Relaxed structures from a DFT study of these cases:
- atomic Cl on the Mo/Si-terminated tetragonal MoSi2(110) surface; 1.9 Cl atoms/nm²
- subsurface interstitial Cl under the Mo/Si-terminated tetragonal MoSi2(110) surface; 1.9 Cl atoms/nm²
- inward diffusion of Cl at the Mo/Si-terminated tetragonal MoSi2(110) surface; 1.9 Cl atoms/nm²
- outward diffusion of Cl at the Mo/Si-terminated tetragonal MoSi2(110) surface; 1.9 Cl atoms/nm²
- the transition state for diffusion of Cl into the Mo/Si-terminated tetragonal MoSi2(110) surface; 1.9 Cl atoms/nm²

They can include metastable forms, forms that only their symmetry keeps from distorting, and reference structures, such as a clean host or a free molecule. Many lattices were held, and may come from another functional. Learned potentials proposed many of the starting structures, and made any amorphous part.

A slab (1 Cl, 18 Mo and 36 Si atoms), relaxed in rev-vdW-DF2 with the first 18 atoms held:
55
Lattice="7.8727 0 0 -3.9298 6.8142 0 0 0 24.9" pbc="T T F"
Si -0.647 1.121 5.5
Mo 1.969 1.136 5.5
Si 4.585 1.15 5.5
Mo -1.965 3.407 5.5
Si 0.651 3.421 5.5
Si 3.292 3.393 5.5
Si -3.283 5.693 5.5
Si -0.642 5.664 5.5
Mo 1.974 5.678 5.5
Mo 0 0 7.773
Si 2.616 0.014 7.773
Si -1.318 2.286 7.773
Si 1.322 2.257 7.773
Mo 3.938 2.271 7.773
Si -2.612 4.529 7.773
Mo 0.004 4.543 7.773
Si 2.62 4.557 7.773
Si 1.327 6.8 7.773
Si -0.648 1.124 10.047
Mo 1.967 1.134 10.039
Si 4.586 1.147 10.05
Mo -1.963 3.408 10.039
Si 0.652 3.418 10.047
Si 3.29 3.395 10.05
Si -3.282 5.69 10.047
Si -0.644 5.667 10.047
Mo 1.974 5.678 10.04
Mo 0.003 0.002 12.314
Si 2.621 0.011 12.319
Si 1.322 2.263 12.318
Mo 3.938 2.271 12.307
Si 6.555 2.279 12.319
Mo 0.001 4.541 12.314
Si 2.624 4.55 12.322
Si 5.255 4.532 12.318
Si 1.323 6.807 12.322
Si -0.645 1.119 14.603
Mo 1.984 1.144 14.573
Si 4.585 1.151 14.629
Si 0.649 3.424 14.603
Si 3.292 3.391 14.629
Mo 5.893 3.399 14.573
Si -3.284 5.695 14.603
Si -0.641 5.661 14.603
Mo 1.974 5.678 14.56
Mo 0.007 0.004 16.756
Mo -0.002 4.539 16.756
Si 2.584 0.002 16.856
Si 1.296 2.236 16.856
Si -1.291 2.307 16.856
Mo 3.939 2.271 16.89
Si -2.579 4.541 16.856
Si 2.603 4.588 16.86
Si 1.345 6.769 16.86
Cl 3.94 2.269 19.28

A slab (1 Cl, 18 Mo and 36 Si atoms), relaxed in rev-vdW-DF2 with the first 18 atoms held:
55
Lattice="7.8727 0 0 -3.9298 6.8142 0 0 0 24.9" pbc="T T F"
Si -0.647 1.121 5.5
Mo 1.969 1.136 5.5
Si 4.585 1.15 5.5
Mo -1.965 3.407 5.5
Si 0.651 3.421 5.5
Si 3.292 3.393 5.5
Si -3.283 5.693 5.5
Si -0.642 5.664 5.5
Mo 1.974 5.678 5.5
Mo 0 0 7.773
Si 2.616 0.014 7.773
Si -1.318 2.286 7.773
Si 1.322 2.257 7.773
Mo 3.938 2.271 7.773
Si -2.612 4.529 7.773
Mo 0.004 4.543 7.773
Si 2.62 4.557 7.773
Si 1.327 6.8 7.773
Mo 1.966 1.134 10.031
Mo -1.965 3.407 10.034
Mo 1.976 5.68 10.031
Si 4.585 1.146 10.053
Si 7.222 1.126 10.051
Si 0.654 3.418 10.051
Si 3.288 3.395 10.053
Si -0.644 5.668 10.051
Si 4.591 5.687 10.051
Si 2.612 0.004 12.322
Si 1.311 2.259 12.322
Mo 3.918 2.259 12.296
Si 6.551 2.285 12.335
Si 2.627 4.546 12.32
Si 5.259 4.526 12.335
Mo 0.019 4.551 12.295
Si 1.32 6.811 12.32
Mo 3.939 6.812 12.31
Mo 5.903 3.404 14.487
Mo 1.97 1.136 14.56
Si 7.208 1.148 14.617
Si 4.594 1.178 14.635
Si 0.632 3.392 14.604
Si 3.32 3.386 14.635
Si -0.677 5.662 14.604
Mo 1.982 5.683 14.558
Si 4.604 5.664 14.617
Si 2.49 4.449 16.729
Mo -0.003 4.538 16.725
Si 1.167 6.74 16.728
Mo 3.88 6.78 16.847
Si 1.266 2.199 16.854
Mo 3.842 2.214 16.865
Si -1.394 6.807 16.854
Cl -1.856 3.472 17.755
Si 6.25 1.006 18.465
Si 3.999 4.913 18.469

A slab (1 Cl, 18 Mo and 36 Si atoms), relaxed in rev-vdW-DF2 with the first 18 atoms held:
55
Lattice="7.8727 0 0 -3.9298 6.8142 0 0 0 24.9" pbc="T T F"
Si -0.647 1.121 5.5
Mo 1.969 1.136 5.5
Si 4.585 1.15 5.5
Mo -1.965 3.407 5.5
Si 0.651 3.421 5.5
Si 3.292 3.393 5.5
Si -3.283 5.693 5.5
Si -0.642 5.664 5.5
Mo 1.974 5.678 5.5
Mo 0 0 7.773
Si 2.616 0.014 7.773
Si -1.318 2.286 7.773
Si 1.322 2.257 7.773
Mo 3.938 2.271 7.773
Si -2.612 4.529 7.773
Mo 0.004 4.543 7.773
Si 2.62 4.557 7.773
Si 1.327 6.8 7.773
Si -0.644 1.117 10.037
Mo 1.978 1.137 10.038
Mo -1.964 3.404 10.035
Si 3.292 3.391 10.049
Si -0.643 5.667 10.045
Mo 1.969 5.672 10.04
Si 4.586 1.144 10.052
Si 0.658 3.416 10.051
Si -3.28 5.688 10.063
Si 2.616 0.008 12.316
Si 5.263 0.004 12.329
Si 1.306 2.249 12.338
Mo 3.928 2.26 12.333
Si 6.549 2.294 12.251
Si -2.61 4.524 12.338
Mo 0.017 4.546 12.318
Si 2.631 4.544 12.317
Mo -3.911 6.786 12.262
Mo 1.927 1.134 14.623
Mo -1.959 3.4 14.566
Si 3.298 3.402 14.648
Si 0.725 3.51 14.591
Si 4.631 5.613 14.61
Si -0.653 5.668 14.591
Mo 1.998 5.719 14.557
Si 4.466 1.134 14.654
Cl 7.174 1.163 14.766
Mo 0.003 4.554 16.725
Mo -0.009 0.047 16.762
Mo 3.925 2.275 16.81
Si 1.312 2.402 16.941
Si 5.258 4.527 16.878
Si 2.62 4.621 16.931
Si -1.251 6.748 16.942
Si 1.322 6.788 16.931
Si -1.382 2.413 17.183
Si 1.728 1.027 18.755

A slab (1 Cl, 18 Mo and 36 Si atoms), relaxed in rev-vdW-DF2 with the first 18 atoms held:
55
Lattice="7.8727 0 0 -3.9298 6.8142 0 0 0 24.9" pbc="T T F"
Si -0.647 1.121 5.5
Mo 1.969 1.136 5.5
Si 4.585 1.15 5.5
Mo -1.965 3.407 5.5
Si 0.651 3.421 5.5
Si 3.292 3.393 5.5
Si -3.283 5.693 5.5
Si -0.642 5.664 5.5
Mo 1.974 5.678 5.5
Mo 0 0 7.773
Si 2.616 0.014 7.773
Si -1.318 2.286 7.773
Si 1.322 2.257 7.773
Mo 3.938 2.271 7.773
Si -2.612 4.529 7.773
Mo 0.004 4.543 7.773
Si 2.62 4.557 7.773
Si 1.327 6.8 7.773
Mo 1.968 1.133 10.028
Si 4.595 1.132 10.043
Mo -1.962 3.407 10.032
Mo 1.974 5.678 10.029
Si 7.219 1.123 10.059
Si 0.654 3.42 10.053
Si 3.289 3.398 10.052
Si -0.641 5.672 10.056
Si 4.589 5.688 10.054
Mo 3.936 2.266 12.219
Mo -0.002 0.005 12.301
Si 2.623 0.006 12.337
Si 1.301 2.259 12.317
Si 6.553 2.272 12.339
Mo 0.004 4.546 12.304
Si -2.608 4.551 12.329
Si 2.623 4.557 12.296
Si 5.235 0.024 12.384
Mo 1.988 5.669 14.536
Mo 1.866 1.101 14.581
Si 7.137 1.127 14.632
Cl 3.655 2.75 14.581
Si 0.651 3.4 14.594
Mo -1.906 3.474 14.583
Si 4.565 5.674 14.637
Si -0.607 5.752 14.607
Si 5.186 0.2 16.449
Si 2.519 4.357 16.574
Mo 0.044 4.579 16.774
Si 2.653 0.081 16.899
Si 1.243 2.197 16.921
Si -1.327 2.33 16.917
Mo 3.918 2.324 16.865
Si -2.445 4.645 16.873
Mo 3.897 6.763 16.878
Si 1.791 5.682 18.44
Si 3.822 4.403 18.567

A slab (1 Cl, 18 Mo and 36 Si atoms), relaxed in rev-vdW-DF2 with the first 18 atoms held:
55
Lattice="7.8727 0 0 -3.9298 6.8142 0 0 0 24.9" pbc="T T F"
Si -0.647 1.121 5.5
Mo 1.969 1.136 5.5
Si 4.585 1.15 5.5
Mo -1.965 3.407 5.5
Si 0.651 3.421 5.5
Si 3.292 3.393 5.5
Si -3.283 5.693 5.5
Si -0.642 5.664 5.5
Mo 1.974 5.678 5.5
Mo 0 0 7.773
Si 2.616 0.014 7.773
Si -1.318 2.286 7.773
Si 1.322 2.257 7.773
Mo 3.938 2.271 7.773
Si -2.612 4.529 7.773
Mo 0.004 4.543 7.773
Si 2.62 4.557 7.773
Si 1.327 6.8 7.773
Si 4.551 1.167 9.971
Si 3.291 3.357 9.974
Mo 5.877 3.39 10.024
Mo 1.981 5.682 10.036
Si -0.612 1.156 10.06
Mo 1.994 1.15 10.061
Si 0.644 3.409 10.077
Si -3.237 5.704 10.062
Si -0.655 5.664 10.077
Si 5.42 0.291 12.047
Si 2.953 4.542 12.054
Mo -0.108 4.475 12.232
Mo 0.112 0.064 12.312
Si 2.669 0.021 12.444
Si 1.357 2.3 12.449
Si -1.239 2.325 12.521
Mo 3.963 2.286 12.487
Si -2.54 4.574 12.516
Cl 1.524 5.431 13.481
Mo 1.984 1.14 14.774
Si 7.213 1.067 14.81
Mo -1.9 3.442 14.752
Si 4.536 5.707 14.805
Si 4.633 1.146 14.937
Si 3.313 3.434 14.931
Si 0.637 3.324 15.078
Si -0.74 5.698 15.09
Mo 2.002 5.69 15.615
Mo 3.958 2.283 17.037
Mo 3.935 6.808 17.076
Si 2.596 0.07 17.227
Si 1.359 2.214 17.218
Si 6.54 2.287 17.153
Mo -0.038 4.517 17.19
Si 5.254 4.515 17.152
Si 5.191 0.08 17.707
Si 2.666 4.455 17.715

A slab (1 Cl, 18 Mo and 36 Si atoms), relaxed in rev-vdW-DF2 with the first 18 atoms held:
55
Lattice="7.8727 0 0 -3.9298 6.8142 0 0 0 24.9" pbc="T T F"
Si -0.647 1.121 5.5
Mo 1.969 1.136 5.5
Si 4.585 1.15 5.5
Mo -1.965 3.407 5.5
Si 0.651 3.421 5.5
Si 3.292 3.393 5.5
Si -3.283 5.693 5.5
Si -0.642 5.664 5.5
Mo 1.974 5.678 5.5
Mo 0 0 7.773
Si 2.616 0.014 7.773
Si -1.318 2.286 7.773
Si 1.322 2.257 7.773
Mo 3.938 2.271 7.773
Si -2.612 4.529 7.773
Mo 0.004 4.543 7.773
Si 2.62 4.557 7.773
Si 1.327 6.8 7.773
Mo 1.968 1.138 10.031
Si 0.65 3.424 10.031
Mo 5.899 3.406 10.04
Mo 1.978 5.685 10.04
Si 4.585 1.15 10.05
Si 7.221 1.124 10.053
Si 3.291 3.399 10.053
Si -3.283 5.692 10.051
Si -0.646 5.671 10.062
Si 1.328 2.247 12.239
Si 2.608 0.027 12.344
Mo 7.862 0.001 12.328
Si -1.302 2.279 12.332
Mo 3.943 2.281 12.329
Si -2.617 4.539 12.322
Si 2.617 4.54 12.333
Mo -0.011 4.568 12.254
Si 1.32 6.81 12.321
Si -0.682 5.736 14.546
Mo 1.979 1.117 14.592
Si 4.594 1.143 14.647
Mo -1.918 3.393 14.565
Mo 1.962 5.635 14.565
Si 7.157 1.02 14.659
Cl 0.684 3.352 14.727
Si 3.41 3.403 14.658
Si 4.593 5.68 14.65
Mo 0.016 4.525 16.672
Mo 0.035 0.016 16.822
Mo 3.906 2.249 16.821
Si 6.521 2.269 16.927
Si -2.576 4.5 16.931
Si 2.648 4.577 16.923
Si -1.272 6.762 16.856
Si 1.331 6.756 16.928
Si 1.21 2.459 17.442
Si 2.07 0.926 18.885

A slab (1 Cl, 18 Mo and 36 Si atoms), relaxed in rev-vdW-DF2 with the first 18 atoms held:
55
Lattice="7.8727 0 0 -3.9298 6.8142 0 0 0 24.9" pbc="T T F"
Si -0.647 1.121 5.5
Mo 1.969 1.136 5.5
Si 4.585 1.15 5.5
Mo -1.965 3.407 5.5
Si 0.651 3.421 5.5
Si 3.292 3.393 5.5
Si -3.283 5.693 5.5
Si -0.642 5.664 5.5
Mo 1.974 5.678 5.5
Mo 0 0 7.773
Si 2.616 0.014 7.773
Si -1.318 2.286 7.773
Si 1.322 2.257 7.773
Mo 3.938 2.271 7.773
Si -2.612 4.529 7.773
Mo 0.004 4.543 7.773
Si 2.62 4.557 7.773
Si 1.327 6.8 7.773
Mo 2 1.154 10.023
Si 4.587 1.187 9.973
Si 3.324 3.376 9.974
Mo 1.966 5.674 10.036
Si -0.64 1.133 10.076
Si 0.618 3.387 10.062
Mo 5.883 3.393 10.061
Si -3.269 5.693 10.076
Si -0.689 5.652 10.061
Si 2.465 4.26 12.053
Si 0.988 6.812 12.051
Mo 0.114 0.064 12.23
Mo -0.108 4.478 12.313
Si 6.521 2.242 12.444
Si 5.206 4.521 12.446
Si 1.246 2.218 12.516
Mo 3.913 2.257 12.487
Si -1.387 6.78 12.518
Cl 2.419 5.939 13.485
Mo 1.903 1.095 14.753
Mo 5.893 3.397 14.774
Si 0.663 3.474 14.802
Si -0.59 5.647 14.805
Si 4.561 1.105 14.937
Si 3.242 3.392 14.93
Si -0.631 1.223 15.088
Si -3.19 5.654 15.085
Mo 1.943 5.657 15.617
Mo 3.916 2.262 17.037
Si 2.619 0.026 17.15
Mo 0.011 4.547 17.075
Mo 0.039 0.024 17.188
Si 1.335 2.257 17.151
Si 6.515 2.331 17.226
Si 5.277 4.475 17.226
Si 5.207 0.093 17.706
Si 2.681 4.468 17.722

A slab (1 Cl, 18 Mo and 36 Si atoms), relaxed in rev-vdW-DF2 with the first 18 atoms held:
55
Lattice="7.8727 0 0 -3.9298 6.8142 0 0 0 24.9" pbc="T T F"
Si -0.647 1.121 5.5
Mo 1.969 1.136 5.5
Si 4.585 1.15 5.5
Mo -1.965 3.407 5.5
Si 0.651 3.421 5.5
Si 3.292 3.393 5.5
Si -3.283 5.693 5.5
Si -0.642 5.664 5.5
Mo 1.974 5.678 5.5
Mo 0 0 7.773
Si 2.616 0.014 7.773
Si -1.318 2.286 7.773
Si 1.322 2.257 7.773
Mo 3.938 2.271 7.773
Si -2.612 4.529 7.773
Mo 0.004 4.543 7.773
Si 2.62 4.557 7.773
Si 1.327 6.8 7.773
Mo 1.974 1.142 10.041
Mo -1.965 3.408 10.032
Si 0.651 3.421 10.049
Si -3.285 5.696 10.032
Si -0.643 5.67 10.05
Mo 1.966 5.678 10.041
Si -0.651 1.128 10.062
Si 4.586 1.15 10.05
Si 3.287 3.396 10.051
Si -2.604 4.516 12.236
Mo -0.013 0.022 12.265
Si -1.326 2.299 12.345
Si 1.314 2.268 12.322
Mo 3.931 2.275 12.329
Si 2.633 4.549 12.329
Mo 0.006 4.551 12.328
Si -1.312 6.813 12.326
Si 1.322 6.813 12.323
Mo 1.951 1.092 14.553
Si 4.583 1.142 14.648
Si 7.174 1.206 14.572
Si 0.655 3.419 14.643
Mo 5.905 3.404 14.622
Mo 2.018 5.67 14.559
Si 3.214 3.298 14.656
Si -0.524 5.682 14.652
Cl 4.609 5.658 14.691
Mo -3.912 6.796 16.67
Mo 3.957 2.277 16.813
Mo -0.011 4.528 16.805
Si 2.637 0.033 16.93
Si -1.258 2.207 16.908
Si 1.337 2.219 16.914
Si 2.601 4.549 16.933
Si 1.36 6.769 16.926
Si -2.653 4.638 17.248
Si 5.885 3.182 18.889

A slab (1 Cl, 18 Mo and 36 Si atoms), relaxed in rev-vdW-DF2 with the first 18 atoms held:
55
Lattice="7.8727 0 0 -3.9298 6.8142 0 0 0 24.9" pbc="T T F"
Si -0.647 1.121 5.5
Mo 1.969 1.136 5.5
Si 4.585 1.15 5.5
Mo -1.965 3.407 5.5
Si 0.651 3.421 5.5
Si 3.292 3.393 5.5
Si -3.283 5.693 5.5
Si -0.642 5.664 5.5
Mo 1.974 5.678 5.5
Mo 0 0 7.773
Si 2.616 0.014 7.773
Si -1.318 2.286 7.773
Si 1.322 2.257 7.773
Mo 3.938 2.271 7.773
Si -2.612 4.529 7.773
Mo 0.004 4.543 7.773
Si 2.62 4.557 7.773
Si 1.327 6.8 7.773
Si 0.453 3.299 9.822
Si 3.521 3.466 9.84
Mo 1.959 5.703 10.023
Si 4.576 1.138 10.127
Si 7.194 1.078 10.135
Mo 1.956 1.158 10.1
Mo -1.95 3.412 10.123
Si -3.252 5.736 10.126
Si -0.643 5.686 10.111
Si 2.005 3.609 11.413
Mo 0.02 0.006 12.399
Mo 3.971 2.215 12.432
Si -2.409 4.537 12.444
Si 1.311 6.811 12.447
Si 2.648 0.028 12.477
Si 6.538 2.251 12.463
Mo -0.007 4.551 12.463
Si 1.163 2.114 12.811
Cl 3.085 4.705 12.977
Mo -1.932 3.396 14.749
Mo 2.049 1.125 14.825
Si -0.569 5.656 14.815
Mo 2.042 5.67 14.805
Si -0.597 1.105 14.901
Si 4.652 1.128 14.868
Si 0.707 3.437 14.883
Si -3.123 5.684 15.024
Si 3.378 3.327 15.099
Mo 0.059 0.005 17.027
Mo 0.061 4.54 16.958
Mo 4.039 2.205 17.079
Si 1.408 2.22 17.198
Si -1.237 2.299 17.165
Si -2.514 4.458 17.229
Si 2.651 4.596 17.245
Si -1.256 6.807 17.228
Si 1.395 6.764 17.225
